DFT results

compound & space group & theory & energy of mixing from BP and BAs in the F-43m structure [meV/atom] \\
\hline
B$_2$AsP & P-4m2, #115 & MS1 & 16.50 \\